Computed values

Compound, Space group, Case, Method, Remark, Result
KBi4F13, I-4, Mg on Bi's site, r2SCAN with HSE06 band edges, further charges may be stable, number of unpaired electrons (q = 0) 1; number of unpaired electrons (q = -1) 0.00
Sc2(SeO3)2(SeO4), P2_1/c, "F replacing O (FO), site 4e at 0.23 0.53 0.48", r2SCAN with HSE06 band edges, -, number of unpaired electrons (q = +1) 0.00; number of unpaired electrons (q = 0) 1; number of unpaired electrons (q = -1) 0.00
CaY2ZrO6, R3, Li replacing Ca (LiCa), r2SCAN with HSE06 band edges, -, number of unpaired electrons (q = +1) 0.00; number of unpaired electrons (q = 0) 1; number of unpaired electrons (q = -1) 0.00
CaAl4S7, Pmn2_1, "S vacancy defect (VS), site 4b at 0.12 0.31 0.31", r2SCAN with HSE06 band edges, further charges may be stable, number of unpaired electrons (q = +2) 0.00; number of unpaired electrons (q = 0) 0.00; number of unpaired electrons (q = -1) 1; number of unpaired electrons (q = -2) 0.00
MgTeO4, P2/c, H interstitial (H_i), r2SCAN with HSE06 band edges, further charges may be stable, number of unpaired electrons (q = +1) 0.00; number of unpaired electrons (q = 0) 1
AgZn3GaS5, P1, "N replacing S (NS), site 1a at 0.14 0.52 0.61", r2SCAN with HSE06 band edges, further charges may be stable, number of unpaired electrons (q = 0) 1; number of unpaired electrons (q = -1) 0.00
BiGa2S4, P4/nnc, N replacing S (NS), r2SCAN with HSE06 band edges, -, number of unpaired electrons (q = +1) 0.00; number of unpaired electrons (q = 0) 1; number of unpaired electrons (q = -1) 0.00
ferroelectric orthorhombic zirconium(IV) oxide, -, "F replacing O (FO), site 4a at 0.13 0.43 0.36", r2SCAN with HSE06 band edges, further charges may be stable, number of unpaired electrons (q = +1) 0.00; number of unpaired electrons (q = 0) 1
Sr2GaSiP, P2_1/m, N replacing Si (NSi), r2SCAN+rVV10 with HSE06 band edges, -, number of unpaired electrons (q = +1) 0.00; number of unpaired electrons (q = 0) 1; number of unpaired electrons (q = -1) 0.00
PX-phase lead(II) titanate, -, Ti-on-Pb antisite defect (TiPb), r2SCAN with HSE06 band edges, further charges may be stable, number of unpaired electrons (q = +2) 0.00; number of unpaired electrons (q = +1) 1
tetragonal perovskite strontium hafnium oxide, -, La replacing Sr (LaSr), r2SCAN with HSE06 band edges, "further charges may be stable; The perfect crystal gains by a distortion that a defect or a carrier set off in another calculation, so it is probably unstable at 0 K, and these numbers are for the undistorted form", number of unpaired electrons (q = +1) 0.00; number of unpaired electrons (q = 0) 1
C11H13ClN2O2, P2_1, "H vacancy defect (VH), site 2a at 0.18 0.02 0.57", r2SCAN+rVV10 with HSE06 band edges, further charges may be stable, number of unpaired electrons (q = 0) 1; number of unpaired electrons (q = -1) 0.00